Computed values

1. interstitial H near the interface of SiO2 on Si(111), 5.3 Å into the amorphous SiO2 from interface 2, bonded to 1 O at charge +1, bonded to 1 Si at charge -1: HISS (remark: one site in one model; shallow levels aren't counted) stable charge with the Fermi level at the VBM of Si 1 e, stable charge with the Fermi level at the CBM of Si -1 e